Simulation summary

Compound; Space group; Functional; Volume [Å³ per atom]
tetragonal Sn4RhNi; #123; r2SCAN; 20.6